First-principles data

formula & symmetry & theory & remark & result \\
\hline
MgSnBr$_6$ & R-3 & LDA & doubtful: it includes the strain energy of another functional's geometry & enthalpy of formation -1.2 eV per atom \\
CsInBr$_3$ & R-3 & LDA & - & direction-averaged hole mass m$_h$ (harmonic mean) 0.510 m0 \\
BaZn$_2$O$_3$ & Immm & DSH & - & calculated E$_g$ 4.3 eV \\
MoWTl2O8 & Pmmm & rMS-RPBEl & doubtful: it includes the strain energy of another functional's geometry & E − E(Immm ordering) 7.204 meV/atom \\
Rb$_2$ReCl$_6$ & Fm-3m & r2SCAN & - & optical absorption threshold at 10 per micron 3.502 eV; optical reflectivity at a wavelength of 589 nm 10.65 %; index of refraction at 589 nm 1.969; optical constant k at λ = 589 nm 0.000; index of refraction at 193 nm 1.822; optical constant k at λ = 193 nm 0.391 \\
Zr2FeGaC & P4/mmm & r2SCAN+rVV10 & not the ground state & magnetization M 0.5 μ_B/atom \\
Ca$_2$OsBiO$_6$ & R-3 & LAK & doubtful: the run may have ended in a false, metastable or unconverged electronic or spin state & magnetization M 0.0 μ_B/atom \\
TaNbPd$_3$ & P4mm & PBEsol & - & average DOS within approximately ±0.2 eV of the Fermi level 0.692 states/eV per atom \\